Simulation summary

* KO3Br (space group R3m), Rb substituting for K, 1 in 7: r²SCAN+D3(BJ) (remark: doubtful: it includes the strain energy of another functional's geometry) substitution energy E_sub -0.05 eV
* Ti2PtPdSi2(100) slab (space group Pmn2_1, #31), d_slab = 7.6 Å: PBE work function 4.49 eV